Task: estimate the r2SCAN+rVV10 result for Mn(SeO4)2 (C2/m) (at 300 K).
Answer: κ_lat 2.8 W m-1 K-1, k_L (no isotope scattering) 2.8 W m-1 K-1, κ_lat (grain size 100 nm) 2.5 W m-1 K-1, lattice contribution to the thermal diffusivity 1.3 mm²/s and heat-capacity-weighted mean anharmonic linewidth relative to frequency (%) 2.6

Task: estimate the r2SCAN with HSE06 band edges result for antisite Ca on the Ti sublattice (Ca_{Ti}) in CaTi₂O₅ (Pbam) (4h site at (0.12, 0.64, 0.5)).
Answer: (4+/3+) level relative to the valence band maximum 0.50 eV

Q: What does r2SCAN+rVV10 give for Au-197 Mossbauer data on BaScAu₂Sb₂ (P3̄m1)?
A: The Au quadrupole splitting is 2.48 mm/s, the electric field gradient V_zz at Au is 23.4 ×10²¹ V/m² and the Au-site field-gradient asymmetry parameter is 0.00.

Task: estimate the r2SCAN+rVV10 result for AgTe₂Se₃ (I4/mmm).
Answer: luminous transmittance of a 10 nm thick film 24 %

Q: What does r2SCAN+rVV10 shifted to the HSE06 gap give for C₁₀H₁₂N₄O₂SZn (P1̄)?
A: The ν_d is 7.2.

Q: What does r2SCAN+rVV10 with HSE06 band edges give for a cubic MgS(100)/rhombohedral Ba₂BiSbO₆(011̄2) junction?
A: The ΔE_v (MgS relative to Ba₂BiSbO₆) is 0.05 eV and the ΔE_c (MgS relative to Ba₂BiSbO₆) is 1.29 eV.

Task: estimate the r2SCAN+rVV10 shifted to the HSE06 gap result for Tl3Ce3NpSe8 (R-3m).
Answer: calculated optical absorption onset relative to E_g 0.27 eV, direct optical absorption onset E_onset at 10 μm⁻¹ 1.73 eV, direct optical absorption coefficient α at λ = 589 nm 0.85 per μm and ideal PCE at 0.5 μm absorber thickness (direct transitions only) 15.1 %

Q: What does r2SCAN+SOC give for Fe₂Ga₃ (P3̄m1)?
A: The anisotropy constant K is 1.26 MJ/m³ and the MCA energy is 0.29 meV per magnetic atom.

Q: What does DFT (r2SCAN) give for K₃VO(CO₃)(O₂)₂ (Cm) (at a temperature of 300 K)?
A: The heat-capacity-weighted mean anharmonic linewidth relative to frequency (%) is 4.8.

Q: What does DFT (r2SCAN) give for Au-197 Mossbauer data on IrAuIn₃ (P2)?
A: The Au quadrupole splitting is -3.15 mm/s, the electric field gradient V_zz at Au is -28.8 ×10²¹ V/m² and the Au-site field-gradient asymmetry parameter is 0.44.

Q: What does HSE06+SOC give for electrons in Sb2SiTe4 (R-3m)?
A: The Seebeck coefficient at 900 K and a carrier concentration of 1e+19 cm⁻³ is -69 μV K⁻¹.

Task: estimate the HSE06+SOC result for electrons in beta-CdP2 (P43212).
Answer: Seebeck coefficient at 900 K and a carrier concentration of 1e+18 cm⁻³ -658 μV K⁻¹, Seebeck coefficient at 900 K and a carrier concentration of 1e+19 cm⁻³ -460 μV K⁻¹, Seebeck coefficient at 900 K and a carrier concentration of 1e+20 cm⁻³ -266 μV K⁻¹ and Seebeck coefficient at 900 K and a carrier concentration of 1e+21 cm⁻³ -112 μV K⁻¹

Task: estimate the r2SCAN+rVV10 result for BaLaAuTe3 (Pnma).
Answer: electric field gradient V_zz at Au 43.2 ×10²¹ V/m², Au-site field-gradient asymmetry parameter 0.12, abs(C_Q) for Au 572 MHz and highest ν_NQR(Au) 287 MHz

Task: estimate the r2SCAN+rVV10 with HSE06 band edges result for the Re(0001)/single-layer Bi₂Te₃ junction (remark: this method failed a lab check: a barrier's change between two contacts, against spectra).
Answer: n-SBH -0.914 eV and p-SBH 1.352 eV

Task: estimate the r2SCAN+rVV10 result for monolayer SnO on 1T-TaSe2.
Answer: vacuum level change (sheet-covered minus bare surface) -0.307 eV

Task: estimate the DFT (r2SCAN) result for SrIr2Zn2B (P4/mmm).
Answer: abs(C_Q) for Ir 470 MHz and highest ν_NQR(Ir) 245 MHz